AlAu₅Cu₄ (P4/mmm, no. 123); r2SCAN; real dielectric function ε1(633 nm) -15; imaginary part of the dielectric function at 633 nm 7.3
YRuGa3 (Pm-3m); r2SCAN; real dielectric function ε1(633 nm) 3.1; imaginary part of the dielectric function at 633 nm 25
GaMg₄Sr₅ (P4/mmm, no. 123); r2SCAN; real dielectric function ε1(633 nm) -4.4; imaginary part of the dielectric function at 633 nm 12
Al₃Co₂Fe (P4/mmm, no. 123); r2SCAN; real dielectric function ε1(633 nm) 2.8; imaginary part of the dielectric function at 633 nm 19
In₇MgSr₂ (P4̄m2, no. 115); r2SCAN; real dielectric function ε1(633 nm) -3.2; imaginary part of the dielectric function at 633 nm 29
Cd₃Nb (Pm3̄m, no. 221); r2SCAN; real dielectric function ε1(633 nm) 8.2; imaginary part of the dielectric function at 633 nm 12
Sr2PdAs2 (C2/m); r2SCAN+rVV10; real dielectric function ε1(633 nm) 10; imaginary part of the dielectric function at 633 nm 9.3
BaCaIn₂Pd₂ (P3̄m1, no. 164); r2SCAN; real dielectric function ε1(633 nm) -5.9; imaginary part of the dielectric function at 633 nm 12
Ni₆Pr₃Si₂ (Im3̄m, no. 229); r2SCAN; real dielectric function ε1(633 nm) -14; imaginary part of the dielectric function at 633 nm 25
Al₂Au₅Ca₂ (P4/mmm, no. 123); r2SCAN; real dielectric function ε1(633 nm) -12; imaginary part of the dielectric function at 633 nm 14
Ag₄CaMg₆ (P6̄m2, no. 187); r2SCAN; real dielectric function ε1(633 nm) -17; imaginary part of the dielectric function at 633 nm 6.6
BiHfTe (R3̄m, no. 166); r2SCAN+rVV10; real dielectric function ε1(633 nm) -1.9; imaginary part of the dielectric function at 633 nm 15
CdGaRh₂ (P4/mmm, no. 123); r2SCAN; real dielectric function ε1(633 nm) -0.85; imaginary part of the dielectric function at 633 nm 19
MgPd₃Pt₂ (P2₁/m, no. 11); r2SCAN; real dielectric function ε1(633 nm) -13; imaginary part of the dielectric function at 633 nm 17
Ga₃Mg₃Pd (C2/m, no. 12); r2SCAN; real dielectric function ε1(633 nm) -13; imaginary part of the dielectric function at 633 nm 27
AgAu₄CaMg₂ (R3̄m, no. 166); r2SCAN; real dielectric function ε1(633 nm) -18; imaginary part of the dielectric function at 633 nm 15